DFT results

Calculations on monoclinic Ag2Rb3CsSb2 in #6 with r2SCAN+rVV10 yield a distance to the next valence band of 0.08 eV.
Calculations on Sc4FeCo in P4/mmm with DFT (r2SCAN) yield an absorption of a small sphere in water (400 to 700 nm) of 18 μm²/μm³ and an absorption of a small sphere in water (700 to 1350 nm) of 5.4 μm²/μm³.